At the r²SCAN level, Au12CuIn3 [P4/mmm] shows a unit cell dimension a of 4.166 Å and a c of 16.44 Å. According to r²SCAN, the point defect Pb_{Sn} in PtNi₅Sn₂ [I4/mmm, #139] (substitution level 1/8) has a unit cell dimension a of 5.383 Å, a c of 7.391 Å, an avg. dopant–NN distance (12 neighbors) of 2.700 Å and a lattice volume change on a per-atom basis of 0.771 %. According to r²SCAN, YSc₂Hf₃N₆ [C2/m, #12] has a unit cell dimension a of 5.593 Å, a unit-cell parameter b of 9.687 Å, a c of 5.620 Å, a density of 9.230 g/cm^3, an average nearest-neighbor distance ⟨dNN⟩ of 2.236 Å and a lattice angle β of the conventional cell of 109.4 °. According to HSE06, the point defect Fe_{Si} (site 5 of 5) in CaSi₂O₅ [P1̄, #2] (substitution level 1/8) has a unit cell dimension a of 6.614 Å, a unit-cell parameter b of 7.252 Å, a c of 7.625 Å, an avg. dopant–NN distance (4 neighbors) of 1.773 Å and a lattice volume change on a per-atom basis of 2.196 %. According to r²SCAN, Mg₂SeTe [R3̄m, #166] has a unit cell dimension a of 4.041 Å and a c of 19.82 Å. According to r²SCAN, MgYNi₂Ga₂ [P3̄m1, #164] has a unit cell dimension a of 4.165 Å, a c of 6.608 Å, a density of 6.189 g/cm^3, an average nearest-neighbor distance ⟨dNN⟩ of 2.569 Å and a min. internuclear distance of 2.411 Å. At the PBEsol level, a 2D form of MnAs₂F₁₂ shows a unit cell dimension a of 5.138 Å, a unit-cell parameter b of 5.389 Å and a thickness between the outermost atoms of 6.909 Å. At the r²SCAN level, In₄PAsSb₂ [I4̄2m, #121] shows a unit cell dimension a of 6.278 Å and a c of 12.59 Å. At the HSE06 level, Ba substituting for La (7-fold site) in La2SiO5 [P21/c] (1 in 8) shows a unit cell dimension a of 9.334 Å, a unit-cell parameter b of 7.874 Å, a c of 6.991 Å, an avg. dopant–NN distance (7 neighbors) of 2.689 Å and a lattice volume change on a per-atom basis of 2.632 %. At the r²SCAN level, Pd₆AuIn₈ [R3̄, #148] shows a unit cell dimension a of 7.884 Å and a c of 16.56 Å. At the r²SCAN level, the point defect Sn_{In} in Y₃Co₃In [Cmcm, #63] (substitution level 1/6) shows a unit cell dimension a of 4.290 Å, a unit-cell parameter b of 10.12 Å, a c of 13.11 Å, an avg. dopant–NN distance (4 neighbors) of 2.715 Å and a lattice volume change on a per-atom basis of -0.003 %. At the r²SCAN level, Zn₂CdTe₃ [Cmc2₁, #36] shows a unit cell dimension a of 13.25 Å, a unit-cell parameter b of 7.653 Å and a c of 7.252 Å.